Formula & System & Functional & Remark & Initial-state energy, E$_{IS}$, with the lone neutral dangling bond and HCl in the gas phase as the energy zero [eV] \\
\hline
•Ge≡Ge3 defect near the SiO$_2$/Ge(001) interface & 0.7 Å into the Ge from interface 1, total charge 0, reaction: Ge• + HCl → Ge-Cl + H & DFT-r2SCAN & one path at one site in one model; the released atom ends up bonded, not free; an end point may not be fully relaxed; the reactants have a lower arrangement; not checked against measurements & 0.62 \\